{"formula": "amorphous SiO2 with 4.1 OH per nm²", "case": "reaction O-H* + HfCp2Cl2 → O-Hf(C5H5)Cl2* + CpH (HfCp2Cl2 = dichlorobis(cyclopentadienyl)hafnium) at a full inhibitor layer of bis(dimethylamino)dimethylsilane (bound by SiMe2(NMe2)2 + H* → SiC4H12N* + C2H7N; 2.1 per nm²), 1.45 nm² cell, gas at 10 Pa", "xc": "transition-state theory on rev-vdW-DF2//r2SCAN+rVV10", "remark": "not checked against measurements; one patch of a glass that a learned potential made; the slab has a lower form; with estimated vibrations", "log10 of the rate constant of the reaction from the adsorbed state in s⁻¹ (250 °C)": -12.5}
{"formula": "bare TiN(100) slab", "case": "reaction Mo(NtBu)2(NMe2)2 → C12H29MoN4* + H* (by C-H scission, with the H going to the surface's N; Mo(NtBu)2(NMe2)2 = bis(tert-butylimido)bis(dimethylamido)molybdenum), 1.78 nm² surface unit cell, gas-phase pressure of 10 Pa", "xc": "transition-state theory on optB88-vdW//r2SCAN+rVV10", "remark": "r2SCAN+rVV10 missed its lab check on sticking probabilities; other bonds change too; with estimated vibrations", "log10 of the rate constant of the reaction from the adsorbed state in s⁻¹ (250 °C)": -4.6}
{"formula": "clean (110) facet of W", "case": "reaction [C4H11O3P]* + Ru(tmm)(CO)3 → [C4H11O3P]Ru(tmm)(CO)2* + CO (Ru(tmm)(CO)3 = tricarbonyl(trimethylenemethane)ruthenium) at a full inhibitor layer of butylphosphonic acid (bound by BuPO3H2 → PC4H10O3* + ½ H2; 5.4 per nm²), 1.48 nm² surface unit cell, gas-phase pressure of 10 Pa", "xc": "transition-state theory on optB88-vdW//r2SCAN+rVV10", "remark": "not checked against measurements; from a constrained structure, not a true saddle; with estimated vibrations", "log10 of the rate constant of the reaction from the adsorbed state in s⁻¹ (250 °C)": -51.4}
{"formula": "a-HfO2 slab with 6.7 surface OH per nm²", "case": "reaction HfCl4 → HfCl3* + Cl* at a full inhibitor layer of 2,2,6,6-tetramethyl-3,5-heptanedione (enol) (bound by Hthd + OH* → C11H19O2* + H2O; 1.7 per nm²), less one molecule per cell,, 1.19 nm² surface unit cell, gas-phase pressure of 10 Pa", "xc": "transition-state theory on HSE06-D3(BJ)//r2SCAN+rVV10", "remark": "not checked against measurements; one patch of a glass that a learned potential made; with estimated vibrations", "log10 of the rate constant of the reaction from the adsorbed state in s⁻¹ (250 °C)": 7.6}
{"formula": "Cu2O(100) with 5.6 bridging OH per nm² (a model of copper's native oxide)", "case": "reaction Hf(OtBu)4 → Hf(OtBu)3* + OtBu* (with further changes of bonds; Hf(OtBu)4 = tetrakis(tert-butoxo)hafnium), 1.43 nm² cell, gas at 10 Pa", "xc": "transition-state theory on HSE06-D3(BJ)//r2SCAN+rVV10", "remark": "r2SCAN+rVV10 missed its lab check on sticking probabilities; crowded by its periodic images; includes a rearrangement of the surface; with estimated vibrations", "log10 of the rate constant of the reaction from the adsorbed state in s⁻¹ (250 °C)": 7.4}
{"formula": "a-Si3N4 with 4.3 NH2/nm² and 4.3 NH/nm²", "case": "reaction Ru(PhEt)(Et-chd) → Ru(PhEt)* + Et-chd (Ru(PhEt)(Et-chd) = (1-ethyl-1,4-cyclohexadiene)(ethylbenzene)ruthenium) at a full inhibitor layer of acetylacetone (enol) (bound by Hacac + NH2* → C5H7O2* + NH3; 3.4 per nm²), 1.16 nm² surface unit cell, gas-phase pressure of 10 Pa", "xc": "transition-state theory on optB88-vdW//r2SCAN+rVV10", "remark": "not checked against measurements; crowded by its periodic images; from a constrained structure, not a true saddle; its edge-sharing tetrahedra may be unusually reactive; one patch of a glass that a learned potential made; the slab has a lower form; with estimated vibrations", "log10 of the rate constant of the reaction from the adsorbed state in s⁻¹ (250 °C)": -39.0}
{"formula": "clean (0001) facet of Ru", "case": "reaction RuO4 → RuO3* + O* at a full inhibitor layer of hexanethiol (bound by HexSH → C6H13S* + ½ H2; 5.7 per nm²), 1.57 nm² surface unit cell, gas-phase pressure of 10 Pa", "xc": "transition-state theory on optB88-vdW//r2SCAN+rVV10", "remark": "not checked against measurements; each molecule is taken to wait as the bound ion; from a constrained structure, not a true saddle; other bonds change too; the adsorbed precursor is ionized, so this holds only at about one per cell; the inhibitors move aside, over an unknown barrier; the top may be a constrained point on the way into the layer; with estimated vibrations", "log10 of the rate constant of the reaction from the adsorbed state in s⁻¹ (250 °C)": -0.4}
{"formula": "noncrystalline Al2O3 having OH at an areal density of 7.2 per nm², plus the surface species produced by O-H* + Ru(PhEt)(Et-chd) → O-Ru(PhEt)(Et-chd·H)*", "case": "reaction Ru(PhEt)(Et-chd·H)* + H2 → RuH(PhEt)(Et-chd·H)* + H* (with that H on an atom that held the fragment), 1.11 nm² surface unit cell, gas-phase pressure of 10 Pa", "xc": "transition-state theory on optB88-vdW//r2SCAN+rVV10", "remark": "not checked against measurements; a lower path may exist; one patch of a glass that a learned potential made; the adsorbed and transition states count from slightly different forms of the surface; the reference surface relaxed to a lower form; the slab has a lower form; the surface rearranged as it relaxed; with estimated vibrations", "log10 of the rate constant of the reaction from the adsorbed state in s⁻¹ (250 °C)": 3.3}
{"formula": "hydroxylated monoclinic ZrO2(-111), with 4.5 bridging OH per nm²", "case": "reaction [C4H8O]H* + HfCl4 → [C4H8O]HfCl3* + HCl at a full inhibitor layer of butanal (bound by butanal + H* → C4H9O*; 3.0 per nm²), less one molecule per cell,, 1.33 nm² cell, gas at 10 Pa", "xc": "transition-state theory on optB88-vdW//r2SCAN+rVV10", "remark": "not checked against measurements; an unconfirmed saddle; with estimated vibrations", "log10 of the rate constant of the reaction from the adsorbed state in s⁻¹ (250 °C)": -8.1}
{"formula": "amorphous Si2N2O slab bearing NH2 (1.7 nm⁻²), OH (3.4 nm⁻²) and NH (3.4 nm⁻²)", "case": "reaction O-H* + Ru(tmm)(CO)3 → O-Ru(CO)3(tmm·H)* (Ru(tmm)(CO)3 = tricarbonyl(trimethylenemethane)ruthenium) at a full inhibitor layer of (dimethylamino)trimethylsilane (bound by SiMe3(NMe2) + H* → SiC3H9* + C2H7N; 2.5 per nm²), less one molecule per cell,, 1.18 nm² surface unit cell, gas-phase pressure of 10 Pa", "xc": "transition-state theory on optB88-vdW//r2SCAN+rVV10", "remark": "not checked against measurements; its edge-sharing tetrahedra may be unusually reactive; one patch of a glass that a learned potential made; the slab has a lower form; with estimated vibrations", "log10 of the rate constant of the reaction from the adsorbed state in s⁻¹ (250 °C)": -8.4}
{"formula": "clean C54-TiSi2(001)", "case": "reaction aniline → C6H6N* + H* (by C-H scission), 1.57 nm² surface unit cell, gas-phase pressure of 10 Pa", "xc": "transition-state theory on rev-vdW-DF2//r2SCAN+rVV10", "remark": "this method missed its lab check on sticking probabilities; includes a rearrangement of the surface; the slab has a lower form; with estimated vibrations", "log10 of the rate constant of the reaction from the adsorbed state in s⁻¹ (250 °C)": 3.1}
{"formula": "a-TiO2 slab with 4.1 surface OH per nm²", "case": "reaction O-[C6H11]* + HfCl4 → O-HfCl3* + [C6H11]Cl at a full inhibitor layer of 3-hexyne (bound by hexyne + H* → C6H11*; 2.7 per nm²), 1.46 nm² surface unit cell, gas-phase pressure of 10 Pa", "xc": "transition-state theory on optB88-vdW//r2SCAN+rVV10", "remark": "not checked against measurements; an unconfirmed saddle; one patch of a glass that a learned potential made; with estimated vibrations", "log10 of the rate constant of the reaction from the adsorbed state in s⁻¹ (250 °C)": -6.3}
{"formula": "H/Si0.5Ge0.5(100)-(2×1) (two H per dimer, one on each atom)", "case": "reaction GeH4 → GeH3* + H* (opening one of the surface's Si-Ge bonds), 1.22 nm² surface unit cell, gas-phase pressure of 10 Pa", "xc": "transition-state theory on optB88-vdW//r2SCAN+rVV10", "remark": "r2SCAN+rVV10 missed its lab check on sticking probabilities; one random arrangement of the alloy; with estimated vibrations", "log10 of the rate constant of the reaction from the adsorbed state in s⁻¹ (250 °C)": -5.4}
{"formula": "clean (110) facet of Mo", "case": "reaction MoOCl4 → MoOCl3* + Cl* at a full inhibitor layer of acetic acid (bound by AcOH → C2H3O* + O* + ½ H2; 3.9 per nm²), 1.54 nm² surface unit cell, gas-phase pressure of 10 Pa", "xc": "transition-state theory on rev-vdW-DF2//r2SCAN+rVV10", "remark": "not checked against measurements; from a constrained structure, not a true saddle; with estimated vibrations", "log10 of the rate constant of the reaction from the adsorbed state in s⁻¹ (400 °C)": 12.8, "log10 of the reaction probability per collision (400 °C)": 0.0}
{"formula": "clean (111) facet of Cu", "case": "reaction HfCp(NMe2)3 → Hf(C5H5)(NMe2)2* + NMe2* (HfCp(NMe2)3 = (cyclopentadienyl)tris(dimethylamido)hafnium) at a full inhibitor layer of methanethiol (bound by MeSH → CH3S* + ½ H2; 6.1 per nm²), less one molecule per cell,, 1.48 nm² surface unit cell, gas-phase pressure of 10 Pa", "xc": "transition-state theory on rev-vdW-DF2//r2SCAN+rVV10", "remark": "not checked against measurements; an unconfirmed saddle; the inhibitors move aside, over an unknown barrier; with estimated vibrations", "log10 of the rate constant of the reaction from the adsorbed state in s⁻¹ (250 °C)": -4.9}
{"formula": "amorphous Ta2O5 with 4.7 OH per nm²", "case": "reaction O-[C3H9Si]* + HfCl4 → O-HfCl3* + [C3H9Si]Cl at a full inhibitor layer of (dimethylamino)trimethylsilane (bound by SiMe3(NMe2) + H* → SiC3H9* + C2H7N; 3.9 per nm²), less one molecule per cell,, 1.27 nm² cell, gas at 10 Pa", "xc": "transition-state theory on optB88-vdW//r2SCAN+rVV10", "remark": "not checked against measurements; one patch of a glass that a learned potential made; the slab has a lower form; with estimated vibrations", "log10 of the rate constant of the reaction from the adsorbed state in s⁻¹ (250 °C)": -6.4}